First-principles data

Task: estimate the r²SCAN result for nitrogen-site oxygen in trigonal CGeHf3N (space group P-3m1) (x_O = 25%).
Answer: a-axis lattice constant 3.249 angstrom, unit-cell parameter c 18.83 angstrom, average of the 6 shortest interatomic distances from the doping site 2.329 angstrom and ΔV_atom/V_atom 0.250 %

Task: estimate the r²SCAN result for silver-site gold in trigonal AgCu2In2Ni (space group P3m1) (1 of 6 replaced).
Answer: a-axis lattice constant 4.430 angstrom, unit-cell parameter c 5.415 angstrom, average of the 14 shortest interatomic distances from the doping site 2.868 angstrom and ΔV_atom/V_atom 0.003 %

Task: estimate the GGA-PBEsol result for a (110)-oriented surface of cubic Bi2Pd (space group Fm-3m) (d_slab = 14.3 Å).
Answer: surface energy σ 0.66 J/m^2

Q: What does GGA-PBEsol give for a (110)-oriented surface of tetragonal Ni4PdPt3 (space group P4mm) (d_slab = 3.8 Å)?
A: The total magnetic moment per atom is 0.55 μB/atom.

Q: What does r²SCAN give for a neutral molybdenum vacancy defect (site 1 of 3) in trigonal Mo3N6TiZr2 (space group P312) (36-atom simulation cell)?
A: The DOS within ~0.4 eV of E_F is 0.315 states/eV per atom.

Task: estimate the HSE result for the (110) surface of Mg4Ga2N (space group I41/amd) (7.5 Å film).
Answer: work function Φ 3.65 eV

Q: What does mTASK give for tetragonal Au4LaY (space group P4/mmm)?
A: The calculated band gap E_g is 0.00 eV.

Q: What does PBEsol+DMFT give for orthorhombic C3Nb2Zr (space group Immm)?
A: The largest long-lived d-shell local moment in the paramagnetic state is 0.062 μB, the maximum instantaneous local moment of a d shell is 1.650 μB and the mass enhancement m*/m is 1.043.

Q: What does PET-OMat-S (machine-learned potential) give for TiCo8 (space group I4/mmm)?
A: The E_form is -0.08 eV per atom.

Task: estimate the r²SCAN result for tetragonal PdRh2Zn9 (space group P4/mmm).
Answer: DOS within ~0.4 eV of E_F 0.370 states/eV per atom

Q: What does GGA-PBEsol give for hexagonal Pd2Sn3Y3 (space group P-62m)?
A: The E_form is -0.89 eV per atom.

Q: What does HSE give for a neutral C interstitial in Rh4Zn2SnSi (space group P4/mmm) (32-atom cell, from the pure elements) (remark: doubtful: it includes the strain energy of another functional's geometry)?
A: The ΔE_f is 2.30 eV.

Q: What does HISS give for a (100)-oriented surface of monoclinic Pd5V2 (space group C2/c) (d_slab = 12.1 Å)?
A: The calculated band gap E_g is 0.00 eV.

Task: estimate the vdW-DF2 result for a neutral oxygen vacancy defect (site 2 of 5) in monoclinic AlLu2NbO7 (space group Cm) (33-atom supercell, referenced to the pure elements) (remark: doubtful: it includes the strain energy of another functional's geometry).
Answer: ΔE_f 6.90 eV

Task: estimate the r2SCAN-L result for orthorhombic Cs2I3Rb (space group Immm) (remark: doubtful: it includes the strain energy of another functional's geometry).
Answer: E_form -1.81 eV per atom

Task: estimate the GGA-PBEsol result for the (100) surface of orthorhombic BeSiN2 (space group Pna21) (10.0 Å film).
Answer: electron affinity χ 3.42 eV